First-principles data

Compound & Case & Functional & Remark & Binding energy of the Co 2p3/2 photoemission line (zero at the Fermi level, calibrated using one measured line) [eV] \\
\hline
adsorbate-free Co(0001) & surface Co atom (bonded to 9 Co, and to Mo of the adsorbate; 0.1 Å below the adsorbate-free surface's top heavy atom) beside the adsorbed product of the step MoO2Cl2 → MoOCl2* + O*, coverage = 1.19/nm2 & r2SCAN ΔSCF on r2SCAN+rVV10 geometries & its lab check passed, but had no case like this; its calibration, in a metal, may not carry over; the product may have lower forms; about the mean of a spin-split line & 778.70 \\